DFT results

DFT-PBE run on AgAl in P-6m2, +1.6% uniaxial strain along [0001] finished: a = 2.965 Å, unit-cell edge length c = 4.479 Å, theoretical density = 6.568 g cm⁻³, avg. NN distance rNN = 2.819 Å, distance from silver to the closest atom in its first coordination shell = 2.819 Å, largest Ag–ligand distance in the first coordination shell = 2.965 Å